Computed values

DFT (LDA) run on triclinic Cd3ZnHg2Se6 (P1) (remark: doubtful: it includes the strain energy of another functional's geometry) finished: enthalpy of mixing ΔH_mix from the Cc end members HgZn2Se3 and HgCd2Se3 = 3.540 meV/atom